DFT results

Ga-doped GeSi (30% Si, [Ga] = 10^20.35 cm⁻³) grown at 700 °C / VASP (PBEsol with hybrid band edges) / log10 of the hole concentration in cm⁻³ 20.35 / acceptor transition level relative to the VBM 0.0186 eV
GaAs, doped with 10^18.3 cm⁻³ Be, grown at 600 °C with anion share 0.5 / HSE (33% exact exchange) defect energies in mass action / log10 of the hole concentration in cm⁻³ 18.30 / supersaturation expressed as a chemical potential difference -0.438 eV
WSe<sub>2</sub>–WS<sub>2</sub> alloy (40% WS<sub>2</sub>) doped with Nb to 10^20.7 cm⁻³ and grown at 1100 °C at anion share 0.6 / HSE06 defect energies with mass action / log10 of the hole concentration in cm⁻³ 20.70 / supersaturation expressed as a chemical potential difference -0.102 eV
SnSe, doped with 10^16 cm⁻³ Na, grown at 320 °C with anion share 1 / our DFT code (r2SCAN) / log10 of the hole concentration in cm⁻³ 19.44 / log₁₀ solid solubility (cm⁻³) 19.99 / supersaturation expressed as a chemical potential difference -0.561 eV